Task: estimate the transition-state theory on HSE06-D3(BJ)//r2SCAN+rVV10 result for (diisopropylamino)silane adsorbed on a-Si₃N₄ with 4.3 NH₂/nm² and 4.3 NH/nm² (1.16 nm² periodic slab, gas held at 10 Pa) (remark: not checked against measurements; one patch of a glass that a learned potential made; the slab has a lower form).
Answer: log10 θeq of the intact molecule at 250 °C, neglecting reactions -6.7

Q: What does transition-state theory on ωB97M-V//r2SCAN+rVV10 give for MoO2Cl2 adsorbed on a full inhibitor layer of aniline (bound by aniline → aniline*; 0.9 per nm²) on a-Al₂O₃ with 7.2 F/nm² (1.11 nm² periodic slab, gas held at 10 Pa) (remark: not checked against measurements; one patch of a glass that a learned potential made; the slab has a lower form; with estimated vibrations)?
A: The log10 θeq of the intact molecule at 400 °C, neglecting reactions is -6.5.

Q: What does transition-state theory on r2SCAN+rVV10 give for (benzene)(1,3-cyclohexadiene)ruthenium adsorbed on a full inhibitor layer of acetylacetone (enol) (bound by Hacac → C5H7O2* + ½ H2; 2.5 per nm²), less one molecule per cell, on bare Ru(0001) slab (1.57 nm² periodic slab, gas held at 10 Pa) (remark: not checked against measurements; with estimated vibrations)?
A: The log10 θeq of the intact molecule at 250 °C, neglecting reactions is -5.3.

Q: What does transition-state theory on r2SCAN+rVV10 give for SiH2I2 adsorbed on a full inhibitor layer of aniline (bound by aniline → C6H6N* + ½ H2; 2.0 per nm²) on bare W(110) (1.48 nm² cell, gas at 10 Pa) (remark: not checked against measurements; with estimated vibrations)?
A: The log10 θeq of the intact molecule at 400 °C, neglecting reactions is 0.0.

Q: What does transition-state theory on rev-vdW-DF2//r2SCAN+rVV10 give for RuO4 adsorbed on a full inhibitor layer of methanesulfonic acid (bound by MeSO3H + OH* → CH3SO3* + H2O; 0.7 per nm²) on methylated amorphous SiO₂ as a model for SiOCH, with 2.8 Si–CH₃ nm⁻² and 1.4 OH nm⁻² (1.45 nm² periodic slab, gas held at 10 Pa) (remark: not checked against measurements; one patch of a glass that a learned potential made; the slab may have a lower form; with estimated vibrations)?
A: The log10 θeq of the intact molecule at 250 °C, neglecting reactions is -8.3.

Task: estimate the transition-state theory on rev-vdW-DF2//r2SCAN+rVV10 result for Mo(C6H6)2 adsorbed on a full inhibitor layer of butanethiol (bound by BuSH → C4H9S* + ½ H2; 5.9 per nm²) on bare Mo(110) slab (1.54 nm² periodic slab, gas held at 10 Pa) (remark: not checked against measurements; a structure isn't fully relaxed; with estimated vibrations).
Answer: log10 θeq of the intact molecule at 250 °C, neglecting reactions -10.9

Q: What does transition-state theory on rev-vdW-DF2//r2SCAN+rVV10 give for (1-ethyl-1,4-cyclohexadiene)(ethylbenzene)ruthenium adsorbed on a full inhibitor layer of acetylacetone (enol) (bound by Hacac → C5H7O2* + ½ H2; 3.4 per nm²) on TiN(100) (clean surface) (1.78 nm² periodic slab, gas held at 10 Pa) (remark: not checked against measurements; with estimated vibrations)?
A: The log10 θeq of the intact molecule at 250 °C, neglecting reactions is -10.3.